Computed values

Compound; Case; Method; Remark; Result
aqueous cleavage of the Si-O bond of Si(OH)3-OH by water (helped by H3PO4); 3 additional explicit H₂O, etchant at 1 mol L⁻¹, associative reaction path; r2SCAN-D4/SMD//B3LYP-D4; this method missed its lab check; "Gibbs free energy of the reactant complex relative to the separated reactants at 25 °C 13.8 kJ mol⁻¹; relative Gibbs energy of intermediate 1 (adduct, 25 °C, separated reactants = 0) 68.1 kJ mol⁻¹; G(INT2, adduct) − G(separated reactants) at 25 °C 61.4 kJ mol⁻¹; relative free energy of the product complex (PC) at 25 °C, with the sum of the isolated reactants set to zero 10.6 kJ mol⁻¹"
reaction of the F⁻ anion with InF2(H2O)–OIn(OH)2(H2O) (model compound for In2O3) that cleaves the In–O linkage in water; 3 additional explicit water molecules, 1 M etchant, pathway in which the metal first binds the incoming group; ωB97M-V/C-PCM//B3LYP-D4; "this method missed its lab check; includes the metal's uptake of water; the metal may hold too few waters; forms with a further bridge, which can be much lower, were left out"; "Gibbs free energy of the reactant complex relative to the separated reactants at 25 °C -83.8 kJ mol⁻¹; relative Gibbs energy of TS1 (In-F formation, 25 °C, separated reactants taken as zero) -64.4 kJ mol⁻¹; G_rel of the intermediate after coordination of a new non-water ligand to the metal and before bond cleavage (25 °C, reference: separated reactants) -120.4 kJ mol⁻¹; ΔG‡(TS2) with respect to the separated reactants for In–O bond scission at 25 °C -61.3 kJ mol⁻¹; relative free energy of the product complex (PC) at 25 °C, with the sum of the isolated reactants set to zero -58.8 kJ mol⁻¹"
splitting of the Ge-Ge bond by aqueous F⁻ in the Ge(GeH3)F2-GeH3 cluster representing germanium; 3 additional explicit H₂O, etchant at 1 mol L⁻¹, associative reaction path; r2SCAN-D4/SMD//B3LYP-D4; this method missed its lab check; "Gibbs free energy of the reactant complex relative to the separated reactants at 25 °C 27.5 kJ mol⁻¹; relative Gibbs energy of intermediate 1 (adduct, 25 °C, separated reactants = 0) 8.4 kJ mol⁻¹; Gibbs free energy of TS2 (Ge–O bond formation) relative to the separated reactants at 25 °C 56.2 kJ mol⁻¹; G(INT2, adduct) − G(separated reactants) at 25 °C 50.5 kJ mol⁻¹; Gibbs energy of the third transition state relative to the separated reactants (Ge-Ge breaks, 25 °C) 117.2 kJ/mol; free energy of the third intermediate, with the bond cleaved and a new group attached to the centre, with respect to the isolated reactants at 25 °C 103.0 kJ mol⁻¹"
the aqueous cleavage of the Si-C bond of SiF3-CH(SiH3)2 (a cluster model of SiC or SiCO) by HF; 3 further explicit waters, etchant at 1 mol/L, associative path; DLPNO-CCSD(T)/CBS//B3LYP-D4 plus ωB97M-V/SMD solvation; this method missed its lab check; "Gibbs free energy of the reactant complex relative to the separated reactants at 25 °C 32.6 kJ mol⁻¹; relative Gibbs energy of TS1 (Si-F bond forming and H transfer, 25 °C, separated reactants taken as zero) 40.6 kJ mol⁻¹; ΔGIM relative to the sum of the isolated reactants (adduct intermediate, T = 25 °C) 18.5 kJ mol⁻¹; Gibbs energy of the second transition state relative to the separated reactants (Si-O forms, Si-C breaks and 2 H transfers, 25 °C) 161.9 kJ/mol; relative free energy of the product complex (PC) at 25 °C, with the sum of the isolated reactants set to zero -55.9 kJ mol⁻¹"
aqueous cleavage of the Sn-O bond of Sn(OH)3-OGa(OH)2(H2O) (a cluster model of an oxide of In, Ga, Zn or Sn, such as IGZO or ITO) by F⁻; 3 additional explicit water molecules, 1 M etchant, pathway in which the metal first binds the incoming group; ωB97M-V/C-PCM//B3LYP-D4; "this method missed its lab check; includes the metal's uptake of water; the metal may hold too few waters; forms with a further bridge, which can be much lower, were left out"; "Gibbs free energy of the reactant complex relative to the separated reactants at 25 °C -85.0 kJ mol⁻¹; relative Gibbs energy of TS1 (Sn-F bond forming and H transfer, 25 °C, separated reactants taken as zero) -54.9 kJ mol⁻¹; G_rel of the intermediate after coordination of a new non-water ligand to the metal and before bond cleavage (25 °C, reference: separated reactants) -109.7 kJ mol⁻¹; ΔG‡(TS2) with respect to the separated reactants for Sn–O bond scission at 25 °C -62.0 kJ mol⁻¹; relative free energy of the product complex (PC) at 25 °C, with the sum of the isolated reactants set to zero -90.3 kJ mol⁻¹"
Si–Ge bond cleavage in Si(GeH3)3-GeH3 (a cluster model of SiGe) by HF2⁻ in aqueous solution; 3 additional explicit H₂O, etchant at 1 mol L⁻¹, associative reaction path; PBE0-D3(BJ)/SMD//B3LYP-D4; this method missed its lab check; "Gibbs free energy of the reactant complex relative to the separated reactants at 25 °C 29.6 kJ mol⁻¹; Gibbs activation energy ΔG‡ of TS1 measured from the separate reactants (2 H transfers with formation of the Si-F bond, 25 °C) 78.7 kJ mol⁻¹; relative Gibbs energy of intermediate 1 (adduct, 25 °C, separated reactants = 0) 74.3 kJ mol⁻¹; ΔG‡(TS2) with respect to the separated reactants for Si–Ge bond scission at 25 °C 112.9 kJ mol⁻¹; relative Gibbs energy ΔG of INT2 (bond cleaved, incoming group bound to the central atom, 25 °C, separated reactants as zero) 101.5 kJ mol⁻¹; relative free energy of the product complex (PC) at 25 °C, with the sum of the isolated reactants set to zero 8.2 kJ mol⁻¹"
HF attack on Si(CH2SiH3)(OH)2-CH2SiH3 (a cluster representing SiC or SiCO) in water leading to Si–C cleavage; microsolvated by 3 additional H2O, c(etchant) = 1 mol/L, dissociative path; r2SCAN-D4/SMD//B3LYP-D4; this method missed its lab check; "Gibbs free energy of the reactant complex relative to the separated reactants at 25 °C 15.5 kJ mol⁻¹; Gibbs energy of the first transition state relative to the separated reactants (Si-C breaks and H transfer, 25 °C) 133.2 kJ/mol; Gibbs energy of the first intermediate relative to the separated reactants (with the bond broken and nothing in its place, 25 °C) 92.6 kJ/mol; relative Gibbs energy of TS2 (2 H transfers, 25 °C, separated reactants = 0) 105.6 kJ mol⁻¹; Gibbs energy of the second reaction intermediate referenced to the infinitely separated reactants (after bond scission, with no group in its place, 25 °C) 108.6 kJ mol⁻¹; relative free energy of the product complex (PC) at 25 °C, with the sum of the isolated reactants set to zero -88.4 kJ mol⁻¹"
aqueous cleavage of the Si-C bond of SiF-CH2 at a corner of the cage Si4(CH2)6, whose other corners bear H (a cluster model of SiC) by HF2⁻; 3 additional explicit H₂O, etchant at 1 mol L⁻¹, associative reaction path; LC-ωPBE-D3(BJ)/SMD//B3LYP-D4; this method missed its lab check; "Gibbs free energy of the reactant complex relative to the separated reactants at 25 °C 31.2 kJ mol⁻¹; relative Gibbs energy of TS1 (Si-F formation, 25 °C, separated reactants taken as zero) 111.0 kJ mol⁻¹; ΔGIM relative to the sum of the isolated reactants (adduct intermediate, T = 25 °C) 107.7 kJ mol⁻¹; relative free energy of TS2 at 25 °C (Si-C cleavage and H transfer, separated reactants taken as zero) 177.6 kJ mol⁻¹; relative free energy of the product complex (PC) at 25 °C, with the sum of the isolated reactants set to zero -30.8 kJ mol⁻¹"
the aqueous oxidation of the Si-Si bond of Si(SiH3)F2-SiH3 (a cluster model of silicon) by HOCl; 3 further explicit waters, etchant at 1 mol/L, multistep oxidation; PBE0-D3(BJ)/SMD//B3LYP-D4; this method missed its lab check; "Gibbs free energy of the reactant complex relative to the separated reactants at 25 °C 27.9 kJ mol⁻¹; ΔGIM relative to the sum of the isolated reactants (adduct intermediate, T = 25 °C) 32.3 kJ mol⁻¹; Gibbs energy of the second transition state relative to the separated reactants (Si-O forms, Si-Si breaks and O-Cl breaks, 25 °C) 48.4 kJ/mol; relative free energy of the product complex (PC) at 25 °C, with the sum of the isolated reactants set to zero -443.4 kJ mol⁻¹"
H2SO4-promoted Si–N hydrolysis of the silicon nitride model cluster Si(OH)3-N(SiH3)2 in water; 3 extra explicit H2O, [preassociated etchant] = 1 M, associative mechanism; ωB97M-V/SMD//B3LYP-D4; this method missed its lab check; "Gibbs free energy of the reactant complex relative to the separated reactants at 25 °C 15.1 kJ mol⁻¹; relative Gibbs energy of TS1 (Si-O formation, 25 °C, separated reactants taken as zero) 48.3 kJ mol⁻¹; relative Gibbs energy of intermediate 1 (adduct, 25 °C, separated reactants = 0) 36.2 kJ mol⁻¹; Gibbs free energy of the second transition state (H transfer) relative to the separated reactants at 25 °C 48.0 kJ mol⁻¹; G(INT2, adduct) − G(separated reactants) at 25 °C 46.7 kJ mol⁻¹; relative Gibbs energy of TS3 (Si-N scission, 25 °C, separated reactants = 0) 47.2 kJ mol⁻¹"
the aqueous cleavage of the Ta-N bond of TaO(OH)2-NHTaO(OH)2 (a cluster model of the oxidised surface of a nitride of Ta) by F⁻; 3 further explicit waters, etchant at 1 mol/L, a path on which the metal first binds the new group; ωB97M-V/C-PCM//B3LYP-D4; "this method missed its lab check; includes the metal's uptake of water; the metal may hold too few waters; forms with a further bridge, which can be much lower, were left out"; "Gibbs free energy of the reactant complex relative to the separated reactants at 25 °C -93.7 kJ mol⁻¹; relative Gibbs energy of TS1 (Ta-F bond forming and H transfer, 25 °C, separated reactants taken as zero) -80.2 kJ mol⁻¹; G_rel of the intermediate after coordination of a new non-water ligand to the metal and before bond cleavage (25 °C, reference: separated reactants) -195.7 kJ mol⁻¹; ΔG‡(TS2) with respect to the separated reactants for Ta–N bond scission at 25 °C -141.3 kJ mol⁻¹; relative free energy of the product complex (PC) at 25 °C, with the sum of the isolated reactants set to zero -203.8 kJ mol⁻¹"
aqueous cleavage of the Ga-O bond of Ga(OH)2(H2O)-OSn(OH)3 (a cluster model of an oxide of In, Ga, Zn or Sn, such as IGZO or ITO) by F⁻; 3 additional explicit water molecules, 1 M etchant, pathway in which the metal first binds the incoming group; ωB97M-V/SMD//B3LYP-D4; "this method missed its lab check; includes the metal's uptake of water; the metal may hold too few waters; forms with a further bridge, which can be much lower, were left out"; "Gibbs free energy of the reactant complex relative to the separated reactants at 25 °C -64.2 kJ mol⁻¹; relative Gibbs energy of TS1 (Ga-F bond forming and H transfer, 25 °C, separated reactants taken as zero) -48.7 kJ mol⁻¹; G_rel of the intermediate after coordination of a new non-water ligand to the metal and before bond cleavage (25 °C, reference: separated reactants) -81.8 kJ mol⁻¹; ΔG‡(TS2) with respect to the separated reactants for Ga–O bond scission at 25 °C -59.2 kJ mol⁻¹; relative free energy of the product complex (PC) at 25 °C, with the sum of the isolated reactants set to zero -63.2 kJ mol⁻¹"
aqueous cleavage of the Si-O bond of Si(CH2NH2)(OH)2-OSiH3 (a cluster model of a low-k film or a silane's monolayer) by OH⁻; 3 additional explicit H₂O, etchant at 1 mol L⁻¹, associative reaction path; LC-ωPBE-D3(BJ)/SMD//B3LYP-D4; this method missed its lab check; "Gibbs free energy of the reactant complex relative to the separated reactants at 25 °C -32.6 kJ mol⁻¹; relative Gibbs energy of TS1 (Si-O bond forming and H transfer, 25 °C, separated reactants taken as zero) 31.1 kJ mol⁻¹; ΔGIM relative to the sum of the isolated reactants (adduct intermediate, T = 25 °C) -2.9 kJ mol⁻¹; ΔG‡(TS2) with respect to the separated reactants for Si–O bond scission at 25 °C 15.4 kJ mol⁻¹; relative free energy of the product complex (PC) at 25 °C, with the sum of the isolated reactants set to zero -21.4 kJ mol⁻¹"
the aqueous cleavage of the Si-Si bond of Si(SiH3)F2-SiH3 (a cluster model of silicon) by water (helped by HF); 3 further explicit waters, etchant at 1 mol/L, associative path; LC-ωPBE-D3(BJ)/SMD//B3LYP-D4; this method missed its lab check; "Gibbs free energy of the reactant complex relative to the separated reactants at 25 °C 32.8 kJ mol⁻¹; relative Gibbs energy of TS1 (Si-O bond forming and H transfer, 25 °C, separated reactants taken as zero) 55.2 kJ mol⁻¹; relative Gibbs energy of intermediate 1 (adduct, 25 °C, separated reactants = 0) 40.9 kJ mol⁻¹; ΔG_TS2 (Si-Si breaking, T = 25 °C, relative to the free reactants) 109.9 kJ mol⁻¹; relative Gibbs energy ΔG of INT2 (bond cleaved, incoming group bound to the central atom, 25 °C, separated reactants as zero) 93.2 kJ mol⁻¹; TS3 Gibbs energy vs. free reactants (4 H transfers, 25 °C) 94.4 kJ mol⁻¹"
aqueous-phase hydrolysis of the Si-Ge linkage by water in the Si(GeH3)2(OH)-GeH3 cluster representing SiGe; in neat water with 3 additional explicit waters, associative route; LC-ωPBE-D3(BJ)/SMD//B3LYP-D4; this method missed its lab check; "Gibbs free energy of the reactant complex relative to the separated reactants at 25 °C 9.9 kJ mol⁻¹; relative Gibbs energy of intermediate 1 (adduct, 25 °C, separated reactants = 0) 89.8 kJ mol⁻¹; Gibbs free energy of the second transition state (H transfer) relative to the separated reactants at 25 °C 100.5 kJ mol⁻¹; G(INT2, adduct) − G(separated reactants) at 25 °C 96.1 kJ mol⁻¹; Gibbs free energy change from the isolated reactants to the third transition state (coupled Si-Ge cleavage and H transfer) at 25 °C 100.5 kJ mol⁻¹; free energy of the third intermediate, with the bond cleaved and a new group attached to the centre, with respect to the isolated reactants at 25 °C 85.0 kJ mol⁻¹"
aqueous cleavage of the Si-N bond of Si(NH2)2-NH in the ring Si(NH2)2NH(SiH2NH) (a cluster model of silicon nitride) by F⁻; 3 additional explicit H₂O, etchant at 1 mol L⁻¹, associative reaction path; LC-ωPBE-D3(BJ)/SMD//B3LYP-D4; this method missed its lab check; "Gibbs free energy of the reactant complex relative to the separated reactants at 25 °C 35.6 kJ mol⁻¹; relative Gibbs energy of TS1 (Si-F formation, 25 °C, separated reactants taken as zero) 60.2 kJ mol⁻¹; relative Gibbs energy of intermediate 1 (adduct, 25 °C, separated reactants = 0) 26.6 kJ mol⁻¹; Gibbs free energy of the second transition state (H transfer) relative to the separated reactants at 25 °C 34.3 kJ mol⁻¹; G(INT2, adduct) − G(separated reactants) at 25 °C 27.5 kJ mol⁻¹; relative free energy of the product complex (PC) at 25 °C, with the sum of the isolated reactants set to zero -50.6 kJ mol⁻¹"
Si–Ge bond cleavage in SiH(GeH3)(SiH3)-GeH3 (a cluster model of SiGe) by OH⁻ in aqueous solution; 3 more waters included explicitly, 1 mol dm⁻³ etchant, proceeds directly with no adduct; PBE0-D3(BJ)/SMD//B3LYP-D4; this method missed its lab check; "Gibbs free energy of the reactant complex relative to the separated reactants at 25 °C 28.5 kJ mol⁻¹; Gibbs free energy ΔG of transition state 1 (where Si–O forms, Si–Ge breaks and H is transferred) relative to the reactants at infinite separation at 25 °C 71.7 kJ mol⁻¹; Gibbs energy with respect to the infinitely separated reactants of the intermediate with the bond cleaved and a new group attached to the centre at 25 °C 33.2 kJ mol⁻¹; Gibbs free energy of the second transition state (H transfer) relative to the separated reactants at 25 °C 37.0 kJ mol⁻¹; relative free energy of the product complex (PC) at 25 °C, with the sum of the isolated reactants set to zero -25.9 kJ mol⁻¹"
aqueous reaction Si(NH2)3-NHSiH3 + H3PO4 + H3O⁺ (Si–N cleavage, silicon nitride cluster model); 3 extra explicit H2O, [preassociated etchant] = 1 M, associative mechanism; r2SCAN-D4/SMD//B3LYP-D4; this method missed its lab check; "Gibbs free energy of the reactant complex relative to the separated reactants at 25 °C -51.5 kJ mol⁻¹; relative Gibbs energy of TS1 (Si-O formation, 25 °C, separated reactants taken as zero) -32.1 kJ mol⁻¹; relative Gibbs energy of intermediate 1 (adduct, 25 °C, separated reactants = 0) -113.2 kJ mol⁻¹; Gibbs free energy of the second transition state (H transfer) relative to the separated reactants at 25 °C -103.2 kJ mol⁻¹; G(INT2, adduct) − G(separated reactants) at 25 °C -109.0 kJ mol⁻¹; TS3 free energy referenced to the free reactants (Si-O bond making, 25 °C) -84.0 kJ mol⁻¹"
the aqueous cleavage of the Si-F bond of Si(OSiH3)3-F (a cluster model of fluorinated SiO2) by OH⁻; 3 further explicit waters, etchant at 1 mol/L, associative path; ωB97M-V/SMD//B3LYP-D4; this method missed its lab check; "Gibbs free energy of the reactant complex relative to the separated reactants at 25 °C 32.7 kJ mol⁻¹; ΔGIM relative to the sum of the isolated reactants (adduct intermediate, T = 25 °C) -27.7 kJ mol⁻¹; ΔG‡(TS2) with respect to the separated reactants for Si–F bond scission at 25 °C -21.1 kJ mol⁻¹; relative free energy of the product complex (PC) at 25 °C, with the sum of the isolated reactants set to zero -31.3 kJ mol⁻¹"
the aqueous cleavage of the Si-N bond of Si(NH2)3-NH2 (a cluster model of silicon nitride) by water (helped by ethylenediamine); 3 further explicit waters, etchant at 1 mol/L, associative path; r2SCAN-D4/SMD//B3LYP-D4; this method missed its lab check; "Gibbs free energy of the reactant complex relative to the separated reactants at 25 °C 8.6 kJ mol⁻¹; relative Gibbs energy of TS1 (Si-O bond forming and H transfer, 25 °C, separated reactants taken as zero) 43.6 kJ mol⁻¹; relative Gibbs energy of intermediate 1 (adduct, 25 °C, separated reactants = 0) 45.7 kJ mol⁻¹; Gibbs free energy of the second transition state (H transfer) relative to the separated reactants at 25 °C 40.0 kJ mol⁻¹; G(INT2, adduct) − G(separated reactants) at 25 °C 0.9 kJ mol⁻¹; relative Gibbs energy of TS3 (Si-N scission, 25 °C, separated reactants = 0) 6.7 kJ mol⁻¹"
aqueous reaction between the OH⁻ anion and SiCl(OH)2-Cl that breaks the Si–Cl bond; 3 more waters included explicitly, 1 mol dm⁻³ etchant, proceeds directly with no adduct; PBE0-D3(BJ)/SMD//B3LYP-D4; this method missed its lab check; "Gibbs free energy of the reactant complex relative to the separated reactants at 25 °C -42.5 kJ mol⁻¹; ΔG(25 °C) for separated reactants → TS (Si–Cl cleavage with Si–O formation and 3 H transfers) 12.4 kJ mol⁻¹; relative free energy of the product complex (PC) at 25 °C, with the sum of the isolated reactants set to zero -129.2 kJ mol⁻¹"
combined attack of HF and H3O⁺ on a Sc(OH)2(H2O)-NHSc(OH)2(H2O) cluster representing ScN with Sc–N bond rupture in aqueous medium; 1 M pre-complexed etchant, +3 explicit H2O, new metal-ligand bond forms first; ωB97M-V/SMD//B3LYP-D4; "this method missed its lab check; includes the metal's uptake of water; the metal may hold too few waters; forms with a further bridge, which can be much lower, were left out"; "Gibbs free energy of the reactant complex relative to the separated reactants at 25 °C -159.5 kJ mol⁻¹; relative Gibbs energy of TS1 (Sc-F formation, 25 °C, separated reactants taken as zero) -115.3 kJ mol⁻¹; G_rel of the intermediate after coordination of a new non-water ligand to the metal and before bond cleavage (25 °C, reference: separated reactants) -187.0 kJ mol⁻¹; relative free energy of the product complex (PC) at 25 °C, with the sum of the isolated reactants set to zero -208.9 kJ mol⁻¹"
rupture of the silicon–carbon bond of the low-k organosilicate model compound SiF3-CH3 by the F⁻ anion in an aqueous medium; no further explicit waters, etchant at 1 mol/L, associative path; LC-ωPBE-D3(BJ)/SMD//B3LYP-D4; "this method missed its lab check; with so few waters the separated reactants lie too high, so the etchant seems too reactive"; "Gibbs free energy of the reactant complex relative to the separated reactants at 25 °C 18.3 kJ mol⁻¹; ΔGIM relative to the sum of the isolated reactants (adduct intermediate, T = 25 °C) -78.0 kJ mol⁻¹"
aqueous cleavage of the Si-Si bond of Si(AsH2)(SiH3)(OH)-SiH3 (a cluster model of silicon with arsenic) by water; direct mechanism in pure water, no adduct, 3 extra explicit H2O; ωB97M-V/SMD//B3LYP-D4; this method missed its lab check; "Gibbs free energy of the reactant complex relative to the separated reactants at 25 °C 14.2 kJ mol⁻¹; first-step activation free energy measured from the separated reactants (Si–O formation with Si–Si scission and H transfer, 25 °C) 109.0 kJ mol⁻¹; Gibbs energy with respect to the infinitely separated reactants of the intermediate with the bond cleaved and a new group attached to the centre at 25 °C 94.4 kJ mol⁻¹; relative free energy of the product complex (PC) at 25 °C, with the sum of the isolated reactants set to zero -79.9 kJ mol⁻¹"
aqueous etch step in which water breaks the Si-H bond of SiGe (modeled as the cluster Si(GeH3)2(OH)-H); in neat water with 3 additional explicit waters, associative route; r2SCAN-D4/SMD//B3LYP-D4; this method missed its lab check; "Gibbs free energy of the reactant complex relative to the separated reactants at 25 °C 7.6 kJ mol⁻¹; ΔGIM relative to the sum of the isolated reactants (adduct intermediate, T = 25 °C) 77.6 kJ mol⁻¹; Gibbs free energy of TS2 (Si–H bond cleavage with H transfer) relative to the separated reactants at 25 °C 81.9 kJ mol⁻¹; relative free energy of the product complex (PC) at 25 °C, with the sum of the isolated reactants set to zero -66.3 kJ mol⁻¹"
aqueous cleavage of the Al-O bond of Al(OH)2(H2O)-OSi(OH)3 (a cluster model of a silicate of Al) by water; hydrolyzed in pure water, 3 more waters included explicitly; DLPNO-CCSD(T)/CBS//B3LYP-D4 plus ωB97M-V/SMD solvation; "this method missed its lab check; includes the metal's uptake of water; the metal may hold too few waters; forms with a further bridge, which can be much lower, were left out"; "Gibbs free energy of the reactant complex relative to the separated reactants at 25 °C -8.7 kJ mol⁻¹; G(TS) − ΣG(isolated reactants) for Al–O bond cleavage at 25 °C 35.2 kJ mol⁻¹; relative free energy of the product complex (PC) at 25 °C, with the sum of the isolated reactants set to zero 16.5 kJ mol⁻¹"
the aqueous cleavage of the Ga-N bond of Ga(OH)2(H2O)-NHGa(OH)2(H2O) (a cluster model of GaN) by Cl⁻; 3 further explicit waters, etchant at 1 mol/L, a path on which the metal first binds the new group; PBE0-D3(BJ)/SMD//B3LYP-D4; "this method missed its lab check; includes the metal's uptake of water; the metal may hold too few waters; forms with a further bridge, which can be much lower, were left out"; "Gibbs free energy of the reactant complex relative to the separated reactants at 25 °C -6.5 kJ mol⁻¹; G_rel of the intermediate after coordination of a new non-water ligand to the metal and before bond cleavage (25 °C, reference: separated reactants) -16.5 kJ mol⁻¹; ΔG‡(TS2) with respect to the separated reactants for Ga–N bond scission at 25 °C 40.4 kJ mol⁻¹; relative free energy of the product complex (PC) at 25 °C, with the sum of the isolated reactants set to zero -30.5 kJ mol⁻¹"
the aqueous cleavage of the Si-N bond of SiF3-NHSiH3 (a cluster model of silicon nitride) by water (helped by F⁻); 3 further explicit waters, etchant at 1 mol/L, associative path; DLPNO-CCSD(T)/CBS//B3LYP-D4 plus ωB97M-V/SMD solvation; this method missed its lab check; "Gibbs free energy of the reactant complex relative to the separated reactants at 25 °C 19.2 kJ mol⁻¹; relative Gibbs energy of TS1 (Si-F formation, 25 °C, separated reactants taken as zero) 24.3 kJ mol⁻¹; relative Gibbs energy of intermediate 1 (adduct, 25 °C, separated reactants = 0) -29.1 kJ mol⁻¹; Gibbs free energy of TS2 (Si–O bond formation) relative to the separated reactants at 25 °C 1.4 kJ mol⁻¹; G(INT2, adduct) − G(separated reactants) at 25 °C 2.1 kJ mol⁻¹; TS3 Gibbs energy vs. free reactants (2 H transfers, 25 °C) 20.2 kJ mol⁻¹"
aqueous cleavage of the Si-O bond of Si(CH2Cl)(OH)2-OSiH3 (a cluster model of a low-k film or a silane's monolayer) by water; in neat water with 3 additional explicit waters, associative route; PBE0-D3(BJ)/SMD//B3LYP-D4; this method missed its lab check; "Gibbs free energy of the reactant complex relative to the separated reactants at 25 °C 6.8 kJ mol⁻¹; relative Gibbs energy of intermediate 1 (adduct, 25 °C, separated reactants = 0) 85.7 kJ mol⁻¹; G(INT2, adduct) − G(separated reactants) at 25 °C 79.0 kJ mol⁻¹; relative free energy of the product complex (PC) at 25 °C, with the sum of the isolated reactants set to zero 21.4 kJ mol⁻¹"
Si–C bond cleavage in the SiC or SiCO cluster model Si(OH)3-CH2SiH3 by OH⁻ in aqueous solution; 1 further explicit water, etchant at 1 mol/L, associative path; DLPNO-CCSD(T)/CBS//B3LYP-D4 plus ωB97M-V/SMD solvation; "this method missed its lab check; with so few waters the separated reactants lie too high, so the etchant seems too reactive"; "Gibbs free energy of the reactant complex relative to the separated reactants at 25 °C -24.1 kJ mol⁻¹; relative Gibbs energy of TS1 (Si-O bond forming and H transfer, 25 °C, separated reactants taken as zero) 30.9 kJ mol⁻¹; ΔGIM relative to the sum of the isolated reactants (adduct intermediate, T = 25 °C) 0.9 kJ mol⁻¹; relative free energy of TS2 at 25 °C (Si-C cleavage and H transfer, separated reactants taken as zero) 65.0 kJ mol⁻¹; relative free energy of the product complex (PC) at 25 °C, with the sum of the isolated reactants set to zero -104.6 kJ mol⁻¹"
the aqueous cleavage of the Si-N bond of Si(OH)3-NH2 (a cluster model of silicon nitride) by HF; 3 further explicit waters, etchant at 1 mol/L, associative path; ωB97M-V/SMD//B3LYP-D4; this method missed its lab check; "Gibbs free energy of the reactant complex relative to the separated reactants at 25 °C 2.8 kJ mol⁻¹; relative Gibbs energy of TS1 (Si-F formation, 25 °C, separated reactants taken as zero) 8.9 kJ mol⁻¹; ΔGIM relative to the sum of the isolated reactants (adduct intermediate, T = 25 °C) -45.7 kJ mol⁻¹; ΔG‡(TS2) with respect to the separated reactants for Si–N bond scission at 25 °C -29.2 kJ mol⁻¹; relative free energy of the product complex (PC) at 25 °C, with the sum of the isolated reactants set to zero -47.9 kJ mol⁻¹"
Ge–Si bond oxidation by aqueous H2O2/HCl in the GeH2(SiH3)-SiH3 cluster model of SiGe; microsolvated by 3 additional waters, 1 M etchant with its components preassociated, oxidation in a single step; PBE0-D3(BJ)/SMD//B3LYP-D4; this method missed its lab check; "Gibbs free energy of the reactant complex relative to the separated reactants at 25 °C 30.1 kJ mol⁻¹; Gibbs energy of the transition state relative to the separated reactants (Ge-O forms, Si-O forms, Ge-Si breaks, O-O breaks and H transfer, 25 °C) 123.4 kJ/mol; relative free energy of the product complex (PC) at 25 °C, with the sum of the isolated reactants set to zero -400.8 kJ mol⁻¹"